First-principles data

According to r2SCAN+U, Li4CrSbO6 in C2 has an average electron effective mass of 0.88 m_0.